## trigonal Ge5SnS5Te (P3m1), under biaxial strain of -3.6% in the (0001) plane, other dimensions fixed
r2SCAN+rVV10 results
remark: doubtful: it relaxed to a cell whose proportions differ from the given one's by over 8%; without LO-TO splitting
highest-frequency Γ mode without LO–TO splitting: 355 cm^-1

## tetragonal In4N2PAs (I-42m)
optB88-vdW results
remark: without LO-TO splitting
highest-frequency Γ mode without LO–TO splitting: 440 cm^-1

## tetragonal SrSeO4 (I4_1/a), under biaxial strain of -2.25% in the (001) plane, other dimensions fixed
r2SCAN results
remark: without LO-TO splitting
highest-frequency Γ mode without LO–TO splitting: 897 cm^-1

## tetragonal ZrTiSb (P4/nmm)
PET-MAD-S 1.6 (machine-learned potential) results
remark: without LO-TO splitting
highest-frequency Γ mode without LO–TO splitting: 286 cm^-1

## trigonal Ga3NAs2 (P3m1), under biaxial strain of +2.4% in the (10-10) plane, other dimensions fixed
MACE-MPA-0 (machine-learned potential) results
remark: without LO-TO splitting
highest-frequency Γ mode without LO–TO splitting: 488 cm^-1

## rhombohedral AgTaCl6 (R-3), under biaxial strain of +1.5% in the (0001) plane, other dimensions fixed
BEEF-vdW results
remark: without LO-TO splitting
highest-frequency Γ mode without LO–TO splitting: 354 cm^-1

## orthorhombic Bi2S3
HSE06+D3 results
remark: without LO-TO splitting
highest-frequency Γ mode without LO–TO splitting: 315 cm^-1

## tetragonal Pb2SnGeP4 (I-4), keeping the Cd2SnGeP4 lattice
PET-MAD-S 1.6 (machine-learned potential) results
remark: without LO-TO splitting
highest-frequency Γ mode without LO–TO splitting: 402 cm^-1

## In3Ga3As4P2 (P3m1)
r2SCAN results
remark: without LO-TO splitting
highest-frequency Γ mode without LO–TO splitting: 359 cm^-1

## Cs3H2F (Immm), -0.75% biaxial strain in the (001) plane
PBEsol results
remark: without LO-TO splitting
highest-frequency Γ mode without LO–TO splitting: 616 cm^-1

## hexagonal Zr2N2Te (P6_3/mmc), under 5 GPa pressure
r2SCAN results
remark: without LO-TO splitting
highest-frequency Γ mode without LO–TO splitting: 614 cm^-1

## YTiInAl (P4mm)
PBEsol results
remark: not the ground state; without LO-TO splitting
highest-frequency Γ mode without LO–TO splitting: 261 cm^-1

## tetragonal KAlSiO4 (I-4), under biaxial strain of +3.6% in the (110) plane, other dimensions fixed
r2SCAN results
remark: without LO-TO splitting
highest-frequency Γ mode without LO–TO splitting: 1023 cm^-1

## hexagonal Ti2CuAg3 (P-6m2), under biaxial strain of +1.5% in the (11-20) plane, other dimensions fixed
EAM (force field) results
remark: without LO-TO splitting
highest-frequency Γ mode without LO–TO splitting: 267 cm^-1

## orthorhombic Si2CN4 (Aea2), -1% (001) biaxial strain
r2SCAN+D4 results
remark: without LO-TO splitting
highest-frequency Γ mode without LO–TO splitting: 2365 cm^-1

## NiAs-type IrSn
optB86b-vdW results
remark: without LO-TO splitting
highest-frequency Γ mode without LO–TO splitting: 172 cm^-1